Simulation summary

When Sc4As2SeS (P2/m) is calculated with r2SCAN+SOC, the DOS within ~0.4 eV of EF is 0.389 states/eV per atom. We ran PBEsol on a neutral missing O atom (next to 1 Fe and 1 Zr) in strontium zirconium iron oxide (Sr₃ZrFe₂O₉) (P-3m1, no. 164) (45-atom host supercell) and found that its DOS within ~0.4 eV of EF is 0.281 states/eV per atom, its spin polarisation near the Fermi level is -36.00 %, its M_tot per cell is 19.14 μB and its largest on-site spin moment is 2.911 μB. We ran vdW-DF2 on tantalum niobium molybdenum phosphide (TaNbMo₂P₄) (P3m1, no. 156) and found that its DOS within ~0.4 eV of EF is 0.406 states/eV per atom. We ran HSE06 on a neutral Sn vacancy (site 3 of 6) in Sn2GeSi (Pm) (24-atom cell) (remark: doubtful) and found that its DOS within ~0.4 eV of EF is 0.144 states/eV per atom. We ran r2SCAN on substitutional Li on the Cu site (next to 8 Al, 1 Cu and 5 Ir) in intermetallic Ir₂Ni₃Cu₃Al₈ (P4mm, no. 99) (on 1 of 6 sublattice sites) and found that its DOS within ~0.4 eV of EF is 0.322 states/eV per atom. When substitutional Li on the Ag site in intermetallic Co₂NiAg (I4/mmm, no. 139) (on 1 of 9 sublattice sites) is calculated with PBEsol, the DOS within ~0.4 eV of EF is 1.243 states/eV per atom, the spin polarisation near the Fermi level is -72.83 % and the largest on-site spin moment is 1.748 μB. When a neutral N interstitial in LaY2Pd9 (P4/mmm) (24-atom cell) is calculated with r2SCAN, the DOS within ~0.4 eV of EF is 0.232 states/eV per atom. We ran optB88-vdW on a neutral missing vanadium atom in intermetallic V₂Ir₃Zn (P4/mmm, no. 123) (24-atom host supercell) and found that its DOS within ~0.4 eV of EF is 0.765 states/eV per atom. We ran PBEsol on a neutral missing Ca atom in intermetallic CaLaZn (I4mm, no. 107) (27-atom host supercell) and found that its DOS within ~0.4 eV of EF is 1.059 states/eV per atom. We ran TM on ordered HfSe₁.₂₅Te₀.₇₅ (Pm, no. 6) and found that its DOS within ~0.4 eV of EF is 0.148 states/eV per atom. We ran TM on a neutral Sc-on-Cu antisite in ScNi4Cu (F-43m) (24-atom cell) and found that its DOS within ~0.4 eV of EF is 0.843 states/eV per atom. When a neutral missing Pd atom (site 3 of 3) in intermetallic Pd₅CuSn₂ (Pbam, no. 55) (32-atom host supercell) is calculated with r2SCAN, the DOS within ~0.4 eV of EF is 0.363 states/eV per atom. When substitutional Al on the Ge site in GeLa₄Te₃ (Cmmm, no. 65) (on 1 of 4 sublattice sites) is calculated with rMS-RPBEl, the DOS within ~0.4 eV of EF is 0.470 states/eV per atom. When intermetallic Y₂Au₄ZnGa₃ (P-4m2, no. 115) is calculated with BEEF-vdW, the DOS within ~0.4 eV of EF is 0.498 states/eV per atom. We ran LDA on substitutional Sn on the Mg site in magnesium ruthenium iridium germanide (MgRuIrGe) (F-43m, no. 216) (on 1 of 8 sublattice sites) and found that its DOS within ~0.4 eV of EF is 0.339 states/eV per atom. When a neutral missing Ga atom in Ag₂GaGeTe₄ (I-4, no. 82) (32-atom host supercell) is calculated with HISS, the DOS within ~0.4 eV of EF is 0.257 states/eV per atom. When Pd substituting for Pt (4-fold site) in La2IrPt3Si4 (P-4m2) (1 in 12) is calculated with TM, the DOS within ~0.4 eV of EF is 0.494 states/eV per atom. We ran HSE06 on a neutral missing Pd atom in zirconium palladium antimonide (ZrPdSb) (Pnma, no. 62) (24-atom host supercell) and found that its DOS within ~0.4 eV of EF is 0.382 states/eV per atom. We ran r2SCAN on L12 Fe₃Ni (Pm-3m, no. 221) and found that its DOS within ~0.4 eV of EF is 0.913 states/eV per atom, its spin polarisation near the Fermi level is -72.33 % and its largest on-site spin moment is 2.882 μB. We ran optB88-vdW on Ru substituting for Co (site 2 of 3) in YbCo3 (R-3m) (11.1% Ru) (remark: 4f moments left out) and found that its DOS within ~0.4 eV of EF is 1.373 states/eV per atom, its spin polarisation near the Fermi level is -44.03 %, its M_tot per cell is 9.792 μB and its largest on-site spin moment is 1.569 μB. We ran r2SCAN+rVV10 on hafnium niobium telluride (HfNbTe₄) (P-3m1, no. 164) and found that its DOS within ~0.4 eV of EF is 0.436 states/eV per atom. When Mg3Hf2 (R-3m) is calculated with MVS, the DOS within ~0.4 eV of EF is 0.436 states/eV per atom. We ran PBEsol on substitutional Ga on the Pt site (next to 8 Ni and 4 Pt) in intermetallic Co₂Pt₅Ni₅ (C2/m, no. 12) (on 1 of 15 sublattice sites) and found that its DOS within ~0.4 eV of EF is 1.260 states/eV per atom, its spin polarisation near the Fermi level is -38.71 %, its M_tot per cell is 23.95 μB and its largest on-site spin moment is 1.895 μB. When a neutral missing Sn atom in titanium indium tin carbide (Ti₄InSnC₂) (P-6m2, no. 187) (32-atom host supercell) is calculated with HISS, the DOS within ~0.4 eV of EF is 0.354 states/eV per atom.